First-principles data

At the DFT (r2SCAN) level, the (331) HfWTc2 surface (Fm-3m, cubic) shows a surface energy of 3.2 J/m2.
At the DFT (r2SCAN) level, the (111) HfCuSi2 surface (P4/nmm, tetragonal) shows an E_vac − EF of 4.5 eV.
According to hybrid DFT (HSE06), ErCrTeO6 (P-31c, trigonal) (remark: 4f moments left out) has a magnetic moment of 0.0 Bohr magnetons per atom.
At the r2SCAN+rVV10 level, the (100) NaCl-type tin selenide surface shows a surface energy of 0.3 J/m2.
At the DFT (r2SCAN) level, zinc-blende cadmium sulfide shows a magnetic moment of 0.0 Bohr magnetons per atom.
According to DFT (r2SCAN), HfGe (Pnma) has an average volume per atom of 18 Å³/atom.
According to AFQMC on cohesion (against r2SCAN+rVV10), Ag3AuS2 (R-3m, rhombohedral) has a cohesive energy correction ΔE_coh from AFQMC of -0.20 eV/atom.
At the DFT (r2SCAN) level, the (100) Ba2PbO3 surface (P-1, triclinic) shows an ionization potential of 4.5 eV.
At the DFT (r2SCAN) level, LaNiPN (P4/nmm, tetragonal) shows an incompressibility of 158 GPa.
At the DFT (r2SCAN) level, MoBe3 (R-3m, rhombohedral) shows a modulus of elasticity in shear of 164 GPa and a Young's modulus (Y) of 380 GPa.
At the DFT (r2SCAN) level, AgCrSe2 (R3m) shows a modulus of elasticity in shear of 26 GPa and a Young's modulus (Y) of 69 GPa.
At the DFT (r2SCAN) level, MoMnP (Pnma, orthorhombic) shows an incompressibility of 200 GPa.